Relaxed structures from a DFT study of the reaction Ru(Me-amd)2(CO)2* → Ru(Me-amd)(CO)2* + Me-amd* on Ru(10-15) precovered with 17.7 Si per nm²

They can include metastable forms and reference structures, such as a clean host or a free molecule. Learned potentials proposed many of the starting structures, and made any amorphous part.

A slab (Ru100Si30), relaxed in rev-vdW-DF2 with the first 50 atoms held:
130
Lattice="14.2115 0 0 -6.4626 11.9131 0 0 0 27.5" pbc="T T F"
Ru 7.378 0.919 6
Ru 6.086 3.301 6
Ru 4.793 5.684 6
Ru 3.501 8.067 6
Ru 2.208 10.449 6
Ru 0.273 0.148 6.134
Ru -1.02 2.53 6.134
Ru -2.312 4.913 6.134
Ru -3.605 7.296 6.134
Ru -4.897 9.678 6.134
Ru 4.793 1.058 6.803
Ru 3.501 3.441 6.803
Ru 2.208 5.824 6.803
Ru 0.916 8.206 6.803
Ru -0.377 10.589 6.803
Ru 11.899 0.287 6.937
Ru 10.607 2.67 6.937
Ru 9.314 5.053 6.937
Ru 8.022 7.435 6.937
Ru 6.729 9.818 6.937
Ru 2.208 1.198 7.607
Ru 0.916 3.581 7.607
Ru -0.377 5.963 7.607
Ru -1.669 8.346 7.607
Ru -2.962 10.729 7.607
Ru 9.314 0.427 7.741
Ru 8.022 2.81 7.741
Ru 6.729 5.192 7.741
Ru 5.437 7.575 7.741
Ru 4.144 9.957 7.741
Ru -0.377 1.338 8.41
Ru -1.669 3.72 8.41
Ru -2.962 6.103 8.41
Ru -4.254 8.485 8.41
Ru -5.547 10.868 8.41
Ru 6.729 0.567 8.544
Ru 5.437 2.949 8.544
Ru 4.144 5.332 8.544
Ru 2.852 7.714 8.544
Ru 1.559 10.097 8.544
Ru 11.25 1.477 9.214
Ru 9.957 3.86 9.214
Ru 8.665 6.242 9.214
Ru 7.372 8.625 9.214
Ru 6.08 11.008 9.214
Ru 4.144 0.706 9.348
Ru 2.852 3.089 9.348
Ru 1.559 5.471 9.348
Ru 0.267 7.854 9.348
Ru -1.026 10.237 9.348
Ru 8.624 1.6 10.017
Ru 7.349 3.984 9.999
Ru 6.045 6.362 9.99
Ru 4.753 8.759 9.997
Ru 3.472 11.13 10.002
Ru 1.553 0.837 10.139
Ru 0.281 3.222 10.123
Ru -1.026 5.622 10.12
Ru -2.323 7.987 10.133
Ru -3.619 10.374 10.146
Ru 6.082 1.735 10.826
Ru 4.778 4.147 10.817
Ru 3.476 6.515 10.848
Ru 2.203 8.896 10.829
Ru 0.908 11.293 10.844
Ru 11.869 3.376 10.94
Ru 13.174 0.966 10.976
Ru 10.573 5.748 10.995
Ru 9.306 8.101 10.961
Ru 7.992 10.528 10.969
Ru 3.476 1.89 11.559
Ru 2.209 4.282 11.577
Ru 0.918 6.659 11.568
Ru 6.687 8.253 11.632
Ru -0.397 9.033 11.561
Ru -1.701 11.41 11.566
Ru 10.555 1.114 11.652
Ru 9.279 3.49 11.671
Ru 7.988 5.886 11.664
Ru 5.416 10.647 11.695
Ru -0.39 4.419 12.389
Ru 0.895 2.031 12.469
Ru -1.692 6.792 12.486
Ru -2.972 9.162 12.467
Ru -4.271 11.571 12.516
Ru 6.708 3.631 12.651
Ru 5.448 6.037 12.662
Ru 4.172 8.423 12.679
Ru 2.856 10.795 12.68
Ru 8.013 1.26 12.754
Ru 12.487 2.198 13.216
Ru 8.589 9.267 13.211
Ru 11.213 4.548 13.348
Ru 5.355 1.359 13.391
Ru 4.114 3.777 13.402
Ru 1.514 8.513 13.42
Ru 0.188 10.897 13.413
Ru 9.913 6.916 13.523
Ru 7.308 11.703 13.451
Si 11.323 0.098 13.713
Si 10.098 2.391 13.749
Si 8.703 4.751 13.668
Si 7.434 7.164 13.725
Ru 2.755 6.098 13.78
Si 6.214 9.452 13.77
Si 2.851 1.576 13.913
Si 1.593 3.95 13.927
Si 0.333 6.293 13.899
Si -0.994 8.693 13.936
Si -2.34 11.049 13.943
Si -1.038 4.147 14.739
Si 6.14 4.835 14.726
Si 4.764 7.204 14.739
Si 3.426 9.544 14.74
Si 0.091 1.993 14.8
Si 6.865 2.439 14.809
Si -3.701 8.839 14.83
Si -4.928 10.94 14.8
Si 1.968 11.573 14.815
Si -2.186 6.545 14.928
Si 4.264 2.341 15.645
Si 10.24 5.094 15.617
Si 0.522 9.534 15.641
Si 5.762 10.923 15.594
Si -0.89 11.883 15.62
Si 3.882 4.863 15.685
Si 2.265 7.633 15.72
Si 8.949 1.783 15.754
Si 8.035 6.083 15.808
Si 0.057 0.126 16.236
